First-principles data

MgCd2WO6 (R3), on the lattice of MgZn2WO6 by GW (G₀W₀@HSE06) -> theoretical bandgap energy 4.50 eV